Computed values

When the (101) surface of tetragonal TiRh5Ga4 (space group P4/mmm) (slab thickness = 11.5 Å) is calculated with PBEsol, the density of states within about 0.2 eV of the Fermi level is 0.562 states/eV per atom.
When CuCd2GaTe4 (space group I-42m) is calculated with DSH, the calculated widest gap near the Fermi level is 1.599 eV and the calculated gap between filled and empty levels is 1.599 eV.
We ran PBEsol on HfTiInAl (space group P4mm) and found that its density of states within about 0.4 eV of the Fermi level is 0.757 states/eV per atom.
We ran r2SCAN+SOC on the (100) surface of monoclinic La4GaSb (space group C2/c) (slab thickness = 12.3 Å) and found that its work function is 2.6 eV.
We ran PBEsol on the (110) surface of tetragonal SrMgLaIn (space group P4mm) (slab thickness = 11.1 Å) and found that its density of states within about 0.2 eV of the Fermi level is 1.012 states/eV per atom.
We ran r2SCAN+D3(BJ) on triclinic SnPtTa4S12 (space group P-1) and found that its calculated band gap is 0.0 eV.
We ran r2SCAN on a Si atom occupying a P lattice site (SiP) in orthorhombic Na2PSe3 (space group Cmce) (1 of 4 replaced) and found that its calculated widest gap near the Fermi level is 2.396 eV and its calculated gap between filled and empty levels is 0.000 eV.
We ran r2SCAN on tetragonal Sc4CoRu3C8 (space group I-42m) and found that its formation energy is -0.3 eV/atom.